Simulation summary

Cu(acac)2/NH₃ thermal ALD process for Cu on Cu(111), doses: 10 Pa for 2 s then 100 Pa for 10 s, with 5 s purges, acac: acetylacetonate | a mean-field microkinetic model on rev-vdW-DF2 (worse than guessing on published processes) (remark: this model missed its lab check; the precursor already loosens a ligand as it lands; the model has no sink for the precursor's carbon, so any that stays limits growth; no growth of Cu, with solid C favoured; that may be false, as this functional puts deposition too far uphill; not yet steady) | net Cu GPC at 200 °C 0.0066 atoms/nm²